crystal; symmetry; theory; remark; net spin moment [μB/atom]
BiSb₃Te₆; R3m; r2SCAN+rVV10; -; 0.00
V₃Tl₂Cs₂F₁₃; P4/mmm; r2SCAN+U; -; 0.00
MnCa₄O₅; C2/m; r2SCAN+U; -; 0.00
IrMo₂B₆; Cmcm; DFT (r2SCAN); -; 0.00
InGaI2; Pmma; rev-vdW-DF2; -; 0.00
cubic rubidium hexafluorogermanate; Fm3̄m; DFT (r2SCAN); -; 0.00
1T-titanium(II) chloride; -; r2SCAN+rVV10; -; 0.00
NdCuZnP2; P3m1; DFT (PBE); 4f moments left out; 0.00
Cu₂Lu₃Li₇As₆; P3̄m1; DFT (r2SCAN); -; 0.00
potassium metaphosphate; Pnma; DFT (PBE); -; 0.00
VU₂N₄; I4/mmm; DFT (r2SCAN); -; 0.14
Ca2MnGaO5; Ima2; r2SCAN+U+rVV10; -; 0.44